{"compound": "IrNaCs₂Cl₆", "space_group": "Fm-3m, #225", "system": "uniaxially strained by +1.6% along [110], zero transverse strain", "method": "r2SCAN meta-GGA", "remark": "without LO-TO splitting", "top optical phonon [cm⁻¹]": 323}
{"compound": "Zn₂CuTa₃", "space_group": "P4/mmm, #123", "method": "r2SCAN-L", "calculated band gap [eV]": 0.00}